DFT results

## AlN, Li incorporated on the Al sublattice, charge 0, spin 1, about Cs symmetry, nucleus: Al with 4 N at 1.87 to 1.89 Å, 1.89 Å from the atom with the most spin, mean of 2 alike
r2SCAN on HSE06 geometries results
remark: the isotropic part lacks core polarization
isotropic ²⁷Al hyperfine coupling a: -13.5 MHz
axial ²⁷Al hyperfine coupling b (A∥ = a + 2b): 0.46 MHz

## α-Al2O3, Hg incorporated on the Al sublattice, charge 0, spin 1/2, about C1 symmetry, nucleus: Al with 6 O at 1.84 to 1.97 Å, 1.89 Å from the atom with the most spin
r2SCAN on HSE06 geometries results
remark: the isotropic part lacks core polarization
isotropic ²⁷Al hyperfine coupling a: -7.06 MHz
axial ²⁷Al hyperfine coupling b (A∥ = a + 2b): 0.32 MHz